DFT (r2SCAN) gives an O atom (bonded to 3 In and 1 Zn; 3.20 Å from the defect) at interstitial H (charge +1; as a hydroxyl; nearest metals In at 2.3 Å, Zn at 2.5 Å, In at 2.6 Å, In at 2.6 Å and In at 2.9 Å) in amorphous In-Zn mixed oxide with a molar In-to-Zn ratio of 1:1 (remark: such values missed their lab check; a learned potential made the glass) a nuclear quadrupole coupling constant C_Q of ¹⁷O of 2.49 MHz and a quadrupolar asymmetry of 0.82.

HSE06 on r2SCAN geometries gives an O atom (bonded to 1 In and 2 Zn; 3.21 Å from the defect) at an O vacancy (charge 0; the missing O was bonded to 3 In; nearest metals In at 1.9 Å, In at 2.0 Å, In at 3.0 Å, Zn at 3.3 Å and In at 3.6 Å) in low-density a-InGaZnO₄ model with ρ = 4.75 g·cm⁻³ (remark: such values missed their lab check; a learned potential made the glass) a nuclear quadrupole coupling constant C_Q of ¹⁷O of 6.17 MHz.